| compound | space group | functional | λ at the reflectance dip [nm] | reflectance at the dip [%] |
|---|---|---|---|---|
| Mg$_{2}$Cu$_{4}$Au$_{3}$ | C2/m, No. 12 | DFT (r2SCAN) | 410 | 45 |
| Ca3Pd6Ga2 | Im-3m | DFT (r2SCAN) | 440 | 42 |